Formula; Symmetry; System; Method; Remark; E_form [eV]
Al2Zn13; R-3m; neutral Al_i defect, 30-atom cell, Al-rich; PBEsol; -; 0.6
Al2Ga5InSb8; P1; neutral Ga_Al defect (site 1 of 2), 32-atom cell, from the pure elements; r2SCAN+D3(BJ)-ATM; doubtful: it includes the strain energy of another functional's geometry; 0.1